Within PBE+D3(BJ), a sheet of YCI (space group C2/m) (2 layers) is found to have a work function φ of 4.36 eV.